Within PBEsol+SOC, Y2CoNi4Sn3 [P-4m2] (remark: doubtful) is found to have a net magnetic moment μ of 0.21 μB per atom.